r²SCAN gives MgAg8Sn2 in C2/m, No. 12 an electric field gradient V_zz at Mg of -0.21 ×10²¹ V/m², a Mg quadrupolar asymmetry parameter η_Q of 0.74, an absolute value of eQV_zz/h at the magnesium nucleus of 1.03 MHz, a maximum magnesium nuclear quadrupole resonance (NQR) frequency of 0.284 MHz, an electric field gradient V_zz at Sn of 3.25 ×10²¹ V/m² and a Sn quadrupolar asymmetry parameter η_Q of 0.82.
r²SCAN gives SrNi2Ir in R3m, No. 160 a volume-normalized absorption cross section of a small nanosphere in water (400–700 nm) of 14 μm²/μm³ and a volume-normalized absorption cross section of a small nanosphere in water (700–1350 nm) of 2.8 μm²/μm³.
r²SCAN predicts that Hf2Pd9Zn in P4/mmm has a mean Bader basin volume V_Bader of Hf of 12.3 Å³, a mean Bader basin volume V_Bader of Pd of 16.5 Å³ and a mean Bader basin volume V_Bader of Zn of 11.8 Å³.
r²SCAN+U+rVV10 gives NiPtCl6 in P-31c, No. 163 a mean Bader charge on nickel atoms of 1.16 e, a mean Bader charge on platinum atoms of 1.07 e and a mean Bader charge on chlorine atoms of -0.37 e.